According to DD-PBE0 on HSE06 geometries, N on O's site next to S on O's site in monoclinic HfO2 in P21/c (charge 0, spin 1/2, on the O site with 4 Hf at a mean 2.20 Å and the O site with 3 Hf at a mean 2.08 Å, about C1 symmetry, nucleus: Hf with 6 O at 2.04 to 2.27 Å and 1 S at 2.43 Å, 4.15 Å from the atom with the most spin) (remark: this charge is never the stable one; the isotropic part lacks core polarization) has an isotropic ¹⁷⁷Hf hyperfine coupling a of 16.0 MHz and an axial ¹⁷⁷Hf hyperfine coupling b (A∥ = a + 2b) of 1.78 MHz.